Mn2TeO6 (P42/mnm), -2% uniaxial strain along [110] by PBEsol -> volume per atom 10 Å³/atom